Computed values

Compound & Case & Functional & Remark & Ea (from the adsorbed state) [eV] & Relative energy of the TS (separated reactants = 0) [eV] & Ea,rev (from adsorbed products) [eV] & Overall ΔE‡ including the desorption step (greatest rise from any state to any that follows it) [eV] \\
\hline
α-cristobalite SiO₂(101) slab with 4.9 single Si–OH groups per square nanometer of surface & reaction O-SiCl3* + H2 → O-SiHCl2* + HCl (co-reactant's ligand exchange; following O-H* + SiCl4 → O-SiCl3* + HCl; the grafted Si is bonded to one O of the surface), 1.63 nm² supercell & rev-vdW-DF2//r2SCAN+rVV10 & r2SCAN+rVV10 missed its lab check on barriers & 2.16 & 2.09 & 1.40 & 2.16 \\